DFT results

Q: What does rVV10 give for As2OS2 (P4/nmm) (remark: without LO-TO splitting)?
A: The top zone-centre optical mode is 478 cm-1.

Task: estimate the r2SCAN meta-GGA result for WMo$_{4}$Si$_{3}$ (I4/mcm) (under +2.25% shear between [100] and [001]) (remark: doubtful: two programs disagree under PBEsol).
Answer: extinction coefficient k at 589 nm 2.887

Q: What does HSE12s give for La$_{4}$AgZn$_{2}$Al (C2/m) (ordered R$\bar{3}$m structure)?
A: The N(E) within ~0.4 eV of E$_{F}$ is 0.778 states/eV per atom.

Task: estimate the rVV10 result for C$_{26}$H$_{16}$O$_{2}$ (P2$_{1}$/c) ((010)-plane biaxial strain: +3%).
Answer: average electron effective mass 1.99 mₑ

Task: estimate the r2SCAN-L result for Pb$_{3}$Si$_{5}$C$_{6}$Ge$_{2}$ (P3m1) (remark: doubtful: it includes the strain energy of another functional's geometry).
Answer: heat of formation 0.53 eV/atom

Task: estimate the v2-sregTM result for ZrSnSe$_{2}$Te$_{2}$ (P2/m).
Answer: N(E) within ~0.2 eV of E$_{F}$ 0.325 states/eV per atom

Q: What does r2SCAN meta-GGA give for Pb3Zn2Se2Te3 (Imm2)?
A: The crystallographic density D$_{x}$ is 6.071 g/cm^3, the average nearest-neighbor distance ⟨d$_{NN}$⟩ is 2.810 angstrom, the a-axis lattice constant is 4.362 angstrom, the lattice parameter b is 4.501 angstrom, the lattice constant c is 36.03 angstrom and the mean Pb-site bond distance (CN = 4) is 3.084 angstrom.

Task: estimate the DFT (PBEsol) result for RhCoAl$_{2}$ (Fm$\bar{3}$m).
Answer: N(E) within ~0.4 eV of E$_{F}$ 0.411 states/eV per atom

Task: estimate the PET-OMat-S (machine-learned potential) result for BaLa2Cu (R-3m) (remark: doubtful: it relaxed to a cell whose proportions differ from the given one's by over 8%; without LO-TO splitting).
Answer: top zone-centre optical mode 128 cm-1

Q: What does PET-OMat-S (machine-learned potential) give for ordered Hf$_{0.5}$Ti$_{1.5}$Si (Fmm2)?
A: The polycrystalline shear modulus in the Voigt-Reuss-Hill approximation is 93.80 GPa, the Young's modulus (Voigt–Reuss–Hill average) is 229.2 GPa, the Poisson's ratio (Hill) is 0.222, the v$_{L}$ (polycrystal) is 6.426 km s⁻¹, the isotropic aggregate V$_{S}$ is 3.841 km s⁻¹ and the Debye temperature from elastic constants is 497.4 K.

Q: What does HSE06 hybrid DFT give for MgIr$_{2}$Sn$_{2}$ (P$\bar{3}$m1)?
A: The mean atomic volume is 18.6 A^3/atom.

Task: estimate the MACE-MPA-0 (machine-learned potential) result for Ti$_{3}$Al$_{2}$Cu (P$\bar{3}$m1).
Answer: lowest ω$_{opt}$(Γ) (< 0 if imaginary) -70.50 cm-1

Q: What does MACE-MPA-0 (machine-learned potential) give for Lu2PBi (P4/nmm)?
A: The mean atomic volume is 27.7 A^3/atom.

Task: estimate the DFT-LDA result for Cu2CdSnTe4 (P1) (remark: doubtful: it includes the strain energy of another functional's geometry).
Answer: energy difference ΔE with respect to the I$\bar{4}$2m ordered configuration 46.56 meV per atom

Task: estimate the r2SCAN meta-GGA result for ordered InAs$_{0.375}$Sb$_{0.625}$ (C222).
Answer: mean atomic volume 25.8 A^3/atom

Q: What does DFT (PBEsol) give for Ba$_{2}$MgMnO$_{6}$ (Fm$\bar{3}$m)?
A: The magnetic moment is 0.10 μ_B/atom.